Simulation summary

Compound  Symmetry  Theory  Remark  Orientationally averaged electronic relative permittivity ε_r,∞  Static refractive index n(0) averaged over directions
HgAg₂GeS₃Se  #8  HLE16  doubtful  5.794  2.407